* Rb2CeP2S7 (C2): HSE06 calculated band gap Eg 3.3 eV
* orthorhombic HgCd2Se2S (Cmc2_1, orthorhombic): HSE06 calculated band gap Eg 1.2 eV
* orthorhombic Na2LaInF8 (Pmmm, orthorhombic): HSE06 calculated band gap Eg 6.8 eV
* Ag3P2O7 (Imma): HSE06 calculated band gap Eg 1.3 eV
* tetragonal Mg4NiGa (I4/mcm, tetragonal): r2SCAN calculated band gap Eg 0.0 eV
* orthorhombic AlAsS4 (P222, orthorhombic): r2SCAN+rVV10 calculated band gap Eg 2.1 eV
* orthorhombic V2O5 (Pnma, orthorhombic): HSE06 calculated band gap Eg 3.6 eV; vs lab value: V2O5 (orthorhombic, Pmmn): optical gap 2.2 eV (single crystal, optical absorption edge)
* tetragonal GdTbO2Br2 (P4mm, tetragonal): r2SCAN+rVV10 (remark: 4f levels left out) calculated band gap Eg 4.5 eV